Calculations on Ca2VO3 (P-3m1) with r²SCAN (remark: without scattering by spins) yield a κph,a (300 K, r2SCAN BTE) of 25.40 W/m-K, a lattice thermal conductivity along the b axis at room temperature (BTE, r2SCAN) of 25.40 W/m-K, a lattice contribution to the c-axis thermal conductivity at room temperature from Boltzmann transport theory at the r2SCAN level of 23.20 W/m-K, a Tr(κL)/3 of the isotopically pure material at room temperature (BTE, r2SCAN functional) of 25.40 W/m-K and a phonon thermal conductivity κph in the direction where it is highest, from the Boltzmann equation with r2SCAN at room temperature of 25.40 W/m-K.
With r²SCAN, we obtain for cubic GdRhTe (F-43m) (remark: without scattering by spins) a κph,a (300 K, r2SCAN BTE) of 4.86 W/m-K, a lattice thermal conductivity along the b axis at room temperature (BTE, r2SCAN) of 4.86 W/m-K, a lattice contribution to the c-axis thermal conductivity at room temperature from Boltzmann transport theory at the r2SCAN level of 4.86 W/m-K, a Tr(κL)/3 of the isotopically pure material at room temperature (BTE, r2SCAN functional) of 4.94 W/m-K and a phonon thermal conductivity κph in the direction where it is highest, from the Boltzmann equation with r2SCAN at room temperature of 4.86 W/m-K.
Calculations on rhombohedral Ti8O13 (R-3) with r²SCAN yield a κph,a (300 K, r2SCAN BTE) of 2.48 W/m-K, a lattice thermal conductivity along the b axis at room temperature (BTE, r2SCAN) of 2.48 W/m-K, a lattice contribution to the c-axis thermal conductivity at room temperature from Boltzmann transport theory at the r2SCAN level of 2.81 W/m-K, a mean free path above which phonons carry half of the heat at room temperature (Boltzmann transport, r²SCAN) of 27.4 nm, a Tr(κL)/3 of the isotopically pure material at room temperature (BTE, r2SCAN functional) of 2.59 W/m-K and a 4-phonon to total scattering rate ratio for heat-carrying modes (phonon BTE, r2SCAN, 300 K) of 7.0 %.
With r2SCAN+rVV10, we obtain for Zn2SiTe4 (I-42m) a κph,a (300 K, r2SCAN BTE) of 4.73 W/m-K, a lattice thermal conductivity along the b axis at room temperature (BTE, r2SCAN) of 4.73 W/m-K, a lattice contribution to the c-axis thermal conductivity at room temperature from Boltzmann transport theory at the r2SCAN level of 6.83 W/m-K, a mean free path above which phonons carry half of the heat at room temperature (Boltzmann transport, r²SCAN) of 104.8 nm, a Tr(κL)/3 of the isotopically pure material at room temperature (BTE, r2SCAN functional) of 5.55 W/m-K and a 4-phonon to total scattering rate ratio for heat-carrying modes (phonon BTE, r2SCAN, 300 K) of 9.1 %.
With r²SCAN, we obtain for tetragonal Ca3Al2Sn2SiO12 (I4_1/acd) a κph,a (300 K, r2SCAN BTE) of 6.64 W/m-K, a lattice thermal conductivity along the b axis at room temperature (BTE, r2SCAN) of 6.64 W/m-K, a lattice contribution to the c-axis thermal conductivity at room temperature from Boltzmann transport theory at the r2SCAN level of 7.28 W/m-K, a mean free path above which phonons carry half of the heat at room temperature (Boltzmann transport, r²SCAN) of 62.5 nm, a Tr(κL)/3 of the isotopically pure material at room temperature (BTE, r2SCAN functional) of 6.91 W/m-K and a 4-phonon to total scattering rate ratio for heat-carrying modes (phonon BTE, r2SCAN, 300 K) of 3.7 %.
Calculations on rhombohedral Sc3CrO6 (R-3) with r²SCAN (remark: without scattering by spins) yield a κph,a (300 K, r2SCAN BTE) of 19.53 W/m-K, a lattice thermal conductivity along the b axis at room temperature (BTE, r2SCAN) of 19.53 W/m-K, a lattice contribution to the c-axis thermal conductivity at room temperature from Boltzmann transport theory at the r2SCAN level of 17.35 W/m-K, a Tr(κL)/3 of the isotopically pure material at room temperature (BTE, r2SCAN functional) of 18.83 W/m-K and a phonon thermal conductivity κph in the direction where it is highest, from the Boltzmann equation with r2SCAN at room temperature of 19.53 W/m-K.
With r²SCAN, we obtain for cobaltite (CoAsS) a κph,a (300 K, r2SCAN BTE) of 29.59 W/m-K, a lattice thermal conductivity along the b axis at room temperature (BTE, r2SCAN) of 26.54 W/m-K, a lattice contribution to the c-axis thermal conductivity at room temperature from Boltzmann transport theory at the r2SCAN level of 32.02 W/m-K, a mean free path above which phonons carry half of the heat at room temperature (Boltzmann transport, r²SCAN) of 75.7 nm, a Tr(κL)/3 of the isotopically pure material at room temperature (BTE, r2SCAN functional) of 29.57 W/m-K and a 4-phonon to total scattering rate ratio for heat-carrying modes (phonon BTE, r2SCAN, 300 K) of 3.2 %.
Calculations on SnGe3Te4 (R3m) with r2SCAN+rVV10 yield a κph,a (300 K, r2SCAN BTE) of 2.51 W/m-K, a lattice thermal conductivity along the b axis at room temperature (BTE, r2SCAN) of 2.51 W/m-K, a lattice contribution to the c-axis thermal conductivity at room temperature from Boltzmann transport theory at the r2SCAN level of 2.03 W/m-K, a mean free path above which phonons carry half of the heat at room temperature (Boltzmann transport, r²SCAN) of 10.4 nm, a Tr(κL)/3 of the isotopically pure material at room temperature (BTE, r2SCAN functional) of 2.38 W/m-K and a 4-phonon to total scattering rate ratio for heat-carrying modes (phonon BTE, r2SCAN, 300 K) of 14.4 %.
Calculations on rhombohedral Ba3Mn2O8 (R-3m) with r²SCAN (remark: without scattering by spins) yield a κph,a (300 K, r2SCAN BTE) of 1.09 W/m-K, a lattice thermal conductivity along the b axis at room temperature (BTE, r2SCAN) of 1.09 W/m-K, a lattice contribution to the c-axis thermal conductivity at room temperature from Boltzmann transport theory at the r2SCAN level of 1.36 W/m-K, a Tr(κL)/3 of the isotopically pure material at room temperature (BTE, r2SCAN functional) of 1.18 W/m-K and a phonon thermal conductivity κph in the direction where it is highest, from the Boltzmann equation with r2SCAN at room temperature of 1.36 W/m-K.
With r2SCAN+rVV10, we obtain for AcSeBr (P21/c) a κph,a (300 K, r2SCAN BTE) of 0.71 W/m-K, a lattice thermal conductivity along the b axis at room temperature (BTE, r2SCAN) of 0.88 W/m-K, a lattice contribution to the c-axis thermal conductivity at room temperature from Boltzmann transport theory at the r2SCAN level of 1.26 W/m-K, a mean free path above which phonons carry half of the heat at room temperature (Boltzmann transport, r²SCAN) of 5.3 nm, a Tr(κL)/3 of the isotopically pure material at room temperature (BTE, r2SCAN functional) of 0.97 W/m-K and a 4-phonon to total scattering rate ratio for heat-carrying modes (phonon BTE, r2SCAN, 300 K) of 18.0 %.
Calculations on tetragonal CuAl3As2Se2 (P-4m2) with r²SCAN yield a κph,a (300 K, r2SCAN BTE) of 12.48 W/m-K, a lattice thermal conductivity along the b axis at room temperature (BTE, r2SCAN) of 12.48 W/m-K, a lattice contribution to the c-axis thermal conductivity at room temperature from Boltzmann transport theory at the r2SCAN level of 5.92 W/m-K, a mean free path above which phonons carry half of the heat at room temperature (Boltzmann transport, r²SCAN) of 96.5 nm, a Tr(κL)/3 of the isotopically pure material at room temperature (BTE, r2SCAN functional) of 10.44 W/m-K and a 4-phonon to total scattering rate ratio for heat-carrying modes (phonon BTE, r2SCAN, 300 K) of 15.4 %.
With r2SCAN+rVV10, we obtain for cubic MgCd3Se4 (P-43m) a κph,a (300 K, r2SCAN BTE) of 4.73 W/m-K, a lattice thermal conductivity along the b axis at room temperature (BTE, r2SCAN) of 4.73 W/m-K, a lattice contribution to the c-axis thermal conductivity at room temperature from Boltzmann transport theory at the r2SCAN level of 4.73 W/m-K, a mean free path above which phonons carry half of the heat at room temperature (Boltzmann transport, r²SCAN) of 100.6 nm, a Tr(κL)/3 of the isotopically pure material at room temperature (BTE, r2SCAN functional) of 4.80 W/m-K and a 4-phonon to total scattering rate ratio for heat-carrying modes (phonon BTE, r2SCAN, 300 K) of 26.0 %.